Computed values

Within BEEF-vdW, an isolated sheet of ordered InGaSe₂.₅Te₀.₅ (Cm) (1 layer) (remark: doubtful) is found to have an ionization potential of 5.89 eV. ZnBeTeSe (Pmc2₁) was studied in PBEsol, where its polycrystalline longitudinal elastic wave velocity vl equals 4.502 km s⁻¹, its vt (polycrystal) equals 2.529 km s⁻¹ and its elastic Debye temperature θD equals 298.4 K.